First-principles data

| Formula | Case | Method | Remark | Initial-state Zr 3d BE shift vs. the mean BE inside a-ZrO2 [eV] |
|---|---|---|---|---|
| ZrO2-on-SiO2 dielectric stack on the (001) surface of silicon | model's only Zr atom bonded to eight O in the amorphous ZrO2 in a stack | PBEsol on HSE06 geometries | atoms' shifts narrowly missed their lab check; one small model of the interface | 0.32 |